Calculated properties

| formula | space group | system | method | migration barrier E_m for 3D F diffusion by the vacancy mechanism [eV] |
|---|---|---|---|---|
| CaAcF5 | P4/mmm | ion: F, by: vacancy, directions: 3 | r2SCAN (on a learned potential's structures, which DFT didn't relax again where its forces were small, with any size correction from that potential's own relaxations) | 0.55 |